Calculated properties

Crystal; Symmetry; System; Theory; Remark; Result
WC; P-6m2; free-standing 3.03 nm thick (10-10) film, 24 atomic layers, unlike faces with the top one C-terminated; PBEsol on rescaled r²SCAN geometries; this method missed its lab check on elements' work functions; mean work function φ (upper and lower surfaces) 5.39 eV
CH3CH adsorbed on Al-terminated Al3Ti(110) precovered with 10.7 C per nm²; -; slab area 1.4 × 10⁻¹⁴ cm² per cell; rev-vdW-DF2; "the surface itself rearranges; the layer rearranges into a lower form than its reference; the layer has a lower arrangement that the search missed; may include a further rebuilding of the surface"; "shortest C–Al bond length between adsorbate and surface 2.01 angstrom; length of the longest C-H bond within the adsorbed species 1.11 angstrom; length of the C–C bond in the adsorbed state 1.54 angstrom"
amorphous In-Zn-O with In:Zn = 1:2; -; "O atom (bonded to 1 In and 3 Zn; 2.72 Å from the defect) at an O vacancy holding one H (charge +1; as H on metal; the missing O was bonded to 1 In and 3 Zn; nearest metals Zn at 1.7 Å, In at 1.9 Å, Zn at 2.2 Å, Zn at 2.7 Å and In at 3.3 Å)"; HSE06 on r²SCAN geometries; "such values missed their lab check; a learned potential made the glass"; C_Q(¹⁷O) -3.72 MHz
anatase (titania); -; Fe_Ti, total magnetic moment 4 μB for q = +2 and 3 μB for q = +1; HSE06; "the same atoms are lower as another defect; the spin is unsure; the carrier changes its orbital on the way; the host also self-traps holes; from an extrapolated curve; such barriers missed their lab check, and real ones can be far lower"; classical barrier to hole trapping by the defect in charge state +1, from configuration-coordinate curves 0.02 eV
amorphous In-Ga-O with In:Ga = 1:5; -; "Ga atom (neighbours O at 1.85, 1.85 and 1.95 Å; H at 1.54 Å; nearest metal In at 2.95 Å; 1.54 Å from the defect) at an O vacancy holding one H (charge -1; as H on metal; the missing O was bonded to 1 In and 2 Ga; nearest metals In at 1.8 Å, Ga at 2.0 Å, Ga at 2.2 Å, Ga at 3.3 Å and Ga at 3.5 Å)"; r2SCAN; "such values missed their lab check; a learned potential made the glass; metals trap two of the electrons, and in HSE06 such forms are almost never as stable as charge +1"; "⁷¹Ga C_Q -27.4 MHz; asymmetry parameter η of the electric field gradient tensor 0.60"
a free-standing (-111) film of 6 cation layers cut from monoclinic (P21/c) ZrO2; -; with 2 H2O taken up on each face, doped with 1 Sr for Zr and 1 O vacancy per 44 Å² cell, dopants in the outermost cation layer; r²SCAN on r²SCAN+rVV10 geometries; "not checked against measurements; includes a lasting rearrangement of the host"; energy of solution of rock-salt SrO with formation of monoclinic ZrO2 -0.597 eV per Sr
beta-carborundum; -; Be_Si, total magnetic moment 1 μB for q = -1 and 0 μB for q = -2; DD-r²SCAN; such barriers missed their lab check, and real ones can be far lower; "classical e⁻ capture barrier (CCD curve crossing, q_initial = -1) 0.05 eV; ΔE_b for e⁻ capture (Marcus), initial charge state -1 0.09 eV; Marcus barrier for hole capture in charge state -2 0.19 eV"
tetragonal hafnium orthosilicate; I4_1/amd, no. 141; N_O-Ti_Hf complex, charge +1, atom: N with 1 O at 1.51 Å, 1 Si at 1.77 Å, 1 Ti at 2.16 Å and 1 Hf at 2.30 Å, part of the defect; HSE06 ΔSCF on r²SCAN geometries; such values missed their lab check; N 1s BE shift referenced to the nitrogen-on-oxygen defect with charge -1 4.68 eV